According to DFT-LDA, Zn2Ge3Sn3O8 [P4mm] has a calculated energy gap of 0.84 eV. According to DFT (PBE), LaNiHgSi [Cmmm] (+1% biaxial strain in the (001) plane) has an average DOS within approximately ±0.2 eV of the Fermi level of 0.693 states/eV per atom, a strain energy of 1.906 meV atom⁻¹ and an avg. in-plane stress (+ = tension) of 1.408 GPa.